First-principles data

r2SCANh gives BaIr2O5 in #74 a formation energy from the elements of -1.44 eV per atom. AMSET (on r2SCAN's bands) gives Ga5As3P2 in Imm2 (light: lamp, lifetime: 1, gap: HSE06, bands: semilocal) a μ_n in the cell of 4020.7 cm²/Vs and a μ_p in the cell of 370.5 cm²/Vs. r2SCAN+rVV10 predicts that Zn7Al2Sn2GeTe8 in #115 has a formation energy from the elements of -0.38 eV per atom. DFT-r2SCAN gives Y2Pt3Si in #7 a ρ_calc of 11.34 g cm⁻³, a decomposition energy (negative if stable) of 87 meV/atom, a cohesive energy (E_coh) of 6.21 eV per atom and a DOS at the Fermi level of 0.49 per eV per atom.